[r²SCAN] tantalum cobalt gallium antimonide (Ta2Co2GaSb) (I-42d): nearest-neighbour bond length d(Ta–Co) = 2.47 Å, nearest-neighbour bond length d(Co–Ga) = 2.51 Å, nearest-neighbour bond length d(Co–Sb) = 2.51 Å
[r²SCAN] CdSn4(PO4)6 (R-3): nearest-neighbour bond length d(P–O) = 1.52 Å, nearest-neighbour bond length d(Sn–O) = 2.00 Å, nearest-neighbour bond length d(Cd–O) = 2.42 Å
[r²SCAN] yttrium actinium tungsten oxide (YAcWO6) (P312): nearest-neighbour bond length d(W–O) = 1.93 Å, nearest-neighbour bond length d(Y–O) = 2.23 Å, nearest-neighbour bond length d(Ac–O) = 2.55 Å
[r²SCAN] cobalt gold sulfide (Co2AuS4) (Fd-3m): nearest-neighbour bond length d(Co–S) = 2.26 Å, nearest-neighbour bond length d(Au–S) = 2.39 Å
[r2SCAN+rVV10] C12H32Br2NiO4S6 (P-1): nearest-neighbour bond length d(H–O) = 0.97 Å, nearest-neighbour bond length d(H–C) = 1.09 Å, nearest-neighbour bond length d(C–S) = 1.81 Å, nearest-neighbour bond length d(H–Br) = 2.30 Å, nearest-neighbour bond length d(Ni–S) = 2.36 Å
[r²SCAN] CrFe2Rh2 intermetallic (C2/c): NN Fe–Fe separation = 2.59 Å, nearest-neighbour bond length d(Cr–Rh) = 2.60 Å
[r²SCAN] MgZrIr2 intermetallic (P4/mmm): nearest-neighbour bond length d(Mg–Ir) = 2.76 Å, nearest-neighbour bond length d(Zr–Ir) = 2.78 Å
[r²SCAN] Zr4Mn intermetallic (I4/m): nearest-neighbour bond length d(Zr–Mn) = 2.87 Å
[r²SCAN] niobium tin antimonide (Nb6SnSb) (Pm-3): NN Nb–Nb separation = 2.61 Å, nearest-neighbour bond length d(Nb–Sb) = 2.95 Å, nearest-neighbour bond length d(Nb–Sn) = 2.97 Å
[r2SCAN+rVV10] cesium barium niobium selenide (CsBaNbSe4) (P21/m): nearest-neighbour bond length d(Nb–Se) = 2.39 Å, nearest-neighbour bond length d(Ba–Se) = 3.30 Å, nearest-neighbour bond length d(Cs–Se) = 3.64 Å
[r2SCAN+rVV10] C9H4S4 (C2/c): nearest-neighbour bond length d(C–H) = 1.08 Å, NN C–C separation = 1.37 Å, nearest-neighbour bond length d(C–S) = 1.65 Å
[r2SCAN+rVV10] cerium indium telluride (CeInTe2) (R-3m): nearest-neighbour bond length d(Ce–Te) = 3.20 Å, nearest-neighbour bond length d(In–Te) = 3.41 Å
[r²SCAN] Sc2Mg2AuHgZn2 (P-4m2): nearest-neighbour bond length d(Sc–Au) = 2.85 Å, nearest-neighbour bond length d(Sc–Zn) = 2.85 Å, nearest-neighbour bond length d(Mg–Au) = 2.86 Å, nearest-neighbour bond length d(Mg–Zn) = 2.86 Å, nearest-neighbour bond length d(Mg–Hg) = 2.91 Å
[r²SCAN] MgHf2Ga9 intermetallic (P4/mmm): nearest-neighbour bond length d(Hf–Ga) = 2.85 Å, NN Ga–Ga separation = 2.87 Å, nearest-neighbour bond length d(Mg–Ga) = 2.87 Å
[r²SCAN] cesium potassium copper fluoride (CsK2CuF6) (P21/c): nearest-neighbour bond length d(Cu–F) = 1.89 Å, nearest-neighbour bond length d(K–F) = 2.60 Å, nearest-neighbour bond length d(Cs–F) = 2.79 Å
[r²SCAN] Sc6CrRu5 intermetallic (Cmmm): nearest-neighbour bond length d(Sc–Ru) = 2.72 Å, nearest-neighbour bond length d(Sc–Cr) = 2.83 Å
[r²SCAN] Ce3Pr2TbN6 (C2/m): nearest-neighbour bond length d(Ce–N) = 2.47 Å, nearest-neighbour bond length d(Tb–N) = 2.52 Å, nearest-neighbour bond length d(Pr–N) = 2.60 Å
[r2SCAN+U+rVV10] rubidium silver manganese chloride (RbAg2MnCl6) (P-1): nearest-neighbour bond length d(Mn–Cl) = 2.50 Å, nearest-neighbour bond length d(Ag–Cl) = 2.55 Å, nearest-neighbour bond length d(Rb–Cl) = 3.26 Å
[r²SCAN] scandium iron silicide (ScFe2Si2) (I4/mmm): NN Si–Si separation = 2.30 Å, nearest-neighbour bond length d(Fe–Si) = 2.36 Å, nearest-neighbour bond length d(Sc–Si) = 2.86 Å
[r²SCAN] La3RuPd2 intermetallic (Cmmm): nearest-neighbour bond length d(La–Ru) = 2.98 Å, nearest-neighbour bond length d(La–Pd) = 3.10 Å
[r²SCAN] Ho3Os intermetallic (Pnma): nearest-neighbour bond length d(Ho–Os) = 2.71 Å
[r2SCAN+U+rVV10] Rb2CuVBr6 (P-3m1): nearest-neighbour bond length d(V–Br) = 2.56 Å, nearest-neighbour bond length d(Cu–Br) = 2.63 Å, nearest-neighbour bond length d(Rb–Br) = 3.68 Å
[r²SCAN] niobium vanadium germanide (Nb2V3Ge) (P63/mmc): NN V–V separation = 2.39 Å, nearest-neighbour bond length d(V–Ge) = 2.59 Å, nearest-neighbour bond length d(Nb–Ge) = 2.90 Å
[r²SCAN] Ni5Cu intermetallic (Cmmm): NN Ni–Ni separation = 2.44 Å, nearest-neighbour bond length d(Ni–Cu) = 2.47 Å
[r²SCAN] Ca2Ni3IrSn4 intermetallic (P-4m2): nearest-neighbour bond length d(Ni–Sn) = 2.50 Å, nearest-neighbour bond length d(Ir–Sn) = 2.60 Å, nearest-neighbour bond length d(Ca–Sn) = 3.29 Å
[r²SCAN] Nb5Pt (Cmmm): NN Nb–Nb separation = 2.77 Å, nearest-neighbour bond length d(Nb–Pt) = 2.82 Å
[r²SCAN] cerium copper sulfide (Ce2CuS4) (P21/m): nearest-neighbour bond length d(Cu–S) = 2.24 Å, nearest-neighbour bond length d(Ce–S) = 2.82 Å
[r²SCAN] Sr3Rh2O7 (Ccce): nearest-neighbour bond length d(Rh–O) = 1.98 Å, nearest-neighbour bond length d(Sr–O) = 2.42 Å
[r²SCAN] Ba5Pd2Bi intermetallic (I4/mcm): NN Pd–Pd separation = 3.11 Å, nearest-neighbour bond length d(Ba–Pd) = 3.35 Å, nearest-neighbour bond length d(Ba–Bi) = 3.75 Å
[r2SCAN+rVV10] cesium sodium telluride (CsNa2Te2) (P21/m): nearest-neighbour bond length d(Na–Te) = 3.01 Å, nearest-neighbour bond length d(Cs–Te) = 3.69 Å
[r2SCAN+rVV10] CsAcMgTe3 (P21/m): nearest-neighbour bond length d(Mg–Te) = 2.75 Å, nearest-neighbour bond length d(Ac–Te) = 3.29 Å, nearest-neighbour bond length d(Cs–Te) = 3.84 Å
[r2SCAN+U+rVV10] FeGe2F6 (C2/c): nearest-neighbour bond length d(Ge–F) = 1.88 Å, nearest-neighbour bond length d(Fe–F) = 2.06 Å